Computed values

Within PBEsol, rhombohedral Ta2CSn (space group No. 166) is found to have an elastic constant C44 of -5.00 GPa, a Drude plasma energy (mean over directions) of 6.000 eV, a Drude plasma energy (in the basal plane) of 6.030 eV, a Drude plasma energy (along c) of 5.939 eV, a resistivity times mean free path, ρλ (mean over directions) of 8.978 10⁻¹⁶ Ω m² and a resistivity times mean free path, ρλ (in the basal plane) of 9.305 10⁻¹⁶ Ω m².
tetragonal ZnVZr2 (space group No. 123) was studied in r2SCAN, where its volume equals 18.3 Å³/atom.
NbIrPb (space group F-43m) was studied in r²SCAN+SOC, where its volume equals 20.8 Å³/atom.
monoclinic TiLa2SrO6 (space group No. 12) was studied in PBEsol, where its lowest optical phonon at the zone centre (negative if imaginary) equals -52.73 cm⁻¹.
rhombohedral aluminum carbide (biaxially strained by -2% in the (10-10) plane) was studied in PET-MAD-S 1.6 (machine-learned potential), where its energy relative to the unstrained cell equals 9.843 meV/atom and its mean in-plane stress, positive in tension equals -7.022 GPa.
Within PET-MAD-S 1.6 (machine-learned potential), orthorhombic ordered PbGe0.25Sn0.75 (space group No. 38) (biaxially strained by -0.8% in the (010) plane) is found to have a lowest optical phonon at the zone centre (negative if imaginary) of 21.25 cm⁻¹.
trigonal TeAsI (space group No. 156) was studied in TASK, where its mean electron effective mass equals 0.81 m_e.
orthorhombic Al3GaN3P (space group No. 38) ([010] axis strained uniaxially by -1.5%) was studied in mBJ, where its computed smallest direct gap equals 0.454 eV.
tetragonal BaCsAs (space group No. 129) was studied in r²SCAN0, where its computed band gap equals 2.12 eV.
BaLa3Pd (space group Pm-3m) was studied in PET-OMat-S (machine-learned potential), where its bulk modulus equals 31 GPa.
LiBaOH (space group P4/nmm) was studied in LDA, where its bulk modulus equals 64 GPa.
Within evGW0@r²SCAN, Mg2GeSiN4 (space group I-4) is found to have a computed smallest direct gap of 5.066 eV.